First-principles data

Within r2SCAN+SOC, InGaB₂As₃Sb in Cm (remark: doubtful: it includes the strain energy of another functional's geometry) is found to have a heat of formation of 0.0 eV per atom.